First-principles data

1. diamond cubic Si (Fd-3m), Ga on Si's site next to interstitial C, charge 0, spin 1/2, about C2v symmetry, nucleus: Si with 1 Ga at 2.32 Å and 3 Si at 2.33 to 2.34 Å, 3.51 Å from the atom with the most spin, mean of 2 alike: PBEsol on HSE06 geometries atomic spin population (Voronoi partitioning) 0.032 electrons
2. 4H-SiC (P63mc), interstitial H next to interstitial H, 4H polytype, charge -1, spin 1/2, about C1 symmetry, nucleus: Si with 4 C at 1.89 to 1.90 Å and 1 H at 1.95 Å, 1.95 Å from the atom with the most spin: DD-PBE0 on HSE06 geometries (remark: this charge is never the stable one) atomic spin population (Voronoi partitioning) 0.016 electrons